Within scalar-relativistic CCSD(T), a pair of neutral Mo and Ba atoms in vacuum (lowest state found, referenced to the free atoms) (remark: not checked against measurements) is found to have an E_int at R = 0.8 Å of 654.8 eV, an E_int at R = 0.9 Å of 418.2 eV, an E_int at R = 1 Å of 273.9 eV, an E_int at R = 1.1 Å of 179.4 eV, an E_int at R = 1.2 Å of 119.2 eV and an E_int at R = 1.3 Å of 78.78 eV.
Within scalar-relativistic LDA, a pair of neutral N and O atoms in vacuum (lowest state found, referenced to the free atoms) (remark: not checked against measurements) is found to have an E_int at R = 0.25 Å of 861.8 eV, an E_int at R = 0.3 Å of 596.1 eV, an E_int at R = 0.35 Å of 424.2 eV, an E_int at R = 0.4 Å of 299.9 eV, an E_int at R = 0.45 Å of 209.6 eV and an E_int at R = 0.5 Å of 144.8 eV.